Simulation summary

gaseous Zr(MeCp)2(OMe), name: methoxobis(methylcyclopentadienyl)zirconium by ωB97X-D3(BJ) -> highest Hirshfeld spin population on one methylcyclopentadienyl ligand 0.12, integrated spin density on the MeO moiety (Hirshfeld partitioning) 0.01